First-principles data

When Sc6Hf3TiN8 (Cm) is calculated with r2SCAN meta-GGA, the mean distance from Hf to its 6 nearest neighbours is 2.240 Å and the mean distance from Ti to its 6 nearest neighbours is 2.211 Å.

When MgHfTiO5 (#36) is calculated with r2SCAN meta-GGA, the mean distance from Hf to its 6 nearest neighbours is 2.070 Å.

When Hf3Nb3B4 (Amm2) is calculated with r2SCAN meta-GGA, the mean distance from Hf to its 6 nearest neighbours is 2.541 Å.